DFT results

With r2SCAN, we obtain for Sr₄Ce₃NpN₈ (R3̄m, No. 166) an occupation n_5f per Np atom of 3.8, a normalized first moment of the occupied Np 5f projected density of states about the VBM of -0.82 eV, an occupation n_2p per N atom of 4.2 and a normalized first moment of the occupied N 2p projected density of states about the VBM of -2.18 eV.